Simulation summary

We ran r2SCAN+rVV10 on the (10-12) face of cinnabar-type HgSe (P3221, no. 154) (terminated by Se over Hg) and found that its surface energy is 0.36 J/m2.

When In on V's site in wolframite-type InVO4 (P2/c) is calculated with HSE06, the transition level above valence band (-1/-2) is 0.90 eV and the transition level below conduction band (-1/-2) is 2.14 eV.

We ran r2SCAN+rVV10 with HSE06 band edges on tin at the arsenic position (Sn_{As}) in BaGa2As2 (P21/c, no. 14) (Wyckoff 4e, fractional coordinates (0.24, 0.68, 0.05), defect formation energy minimized over allowed chemical potentials) and found that its formation energy with Fermi level in mid gap is 0.65 eV.

We ran r2SCAN on the (001) surface of Y5S7 (C2/m) (ending in S over Y) and found that its work function is 3.52 eV.

When antimony at the tin position (Sb_{Sn}) in wurtzite-stannite Cu2ZnSnS4 (defect formation energy minimized over growth conditions) is calculated with r2SCAN with HSE06 band edges, the formation energy with Fermi level in mid gap is 0.94 eV.

When N vacancy in C6H4CsNO3 (P21/c) (in equilibrium with the phases into which the crystal would decompose) is calculated with r2SCAN+rVV10 with HSE06 band edges, the formation energy with Fermi level in mid gap is 2.07 eV.

When selenium at the arsenic position (Se_{As}) in AuGeAs (C2, no. 5) (defect formation energy minimized over growth conditions) is calculated with r2SCAN with HSE06 band edges, the formation energy with Fermi level at valence band top (charge +1) is 0.13 eV, the formation energy with Fermi level at valence band top (charge 0) is 0.58 eV and the formation energy with Fermi level at valence band top (charge -1) is 1.52 eV.

When the (010) face of CaMgB14 (Imma, no. 74) (terminated by B over B and 3 B, from the bulk band edges) is calculated with HSE06, the electron affinity is 3.31 eV.

We ran HSE06 on magnesium on the sodium site (Mg_{Na}) in Na6MgS4 (P63mc, no. 186) (Wyckoff 6c, x = 0.15, y = 0.85, z = 0) and found that its transition level above valence band (+1/0) is 3.49 eV and its transition level below conduction band (+1/0) is 0.07 eV.

We ran r2SCAN+rVV10 with HSE06 band edges on a cadmium-site vacancy (V_{Cd}) in CdAlAsSe (R3m, no. 160) (remark: further charges may be stable) and found that its zero phonon line (electron capture at charge -1) is 0.78 eV, its relaxation energy (electron capture at charge -1) is 0.52 eV, its mean phonon energy (electron capture at charge -1) is 27 meV, its lower bound on the Huang Rhys factor (electron capture at charge -1) is 19.0 and its classical barrier to nonradiative capture (electron capture at charge -1) is 0.03 eV.

When fluorine at the oxygen position (F_{O}) in BaAl2O(BO3)2 (R32, no. 155) (Wyckoff position 3b at (0, 0, 0.5)) is calculated with r2SCAN with HSE06 band edges, the transition level above valence band (+1/-1) is 5.45 eV and the transition level below conduction band (+1/-1) is 0.94 eV.

We ran r2SCAN on the (211) face of Ca (Im-3m, no. 229) (terminated by Ca over Ca) and found that its tensile surface stress averaged over directions is -0.2 N/m.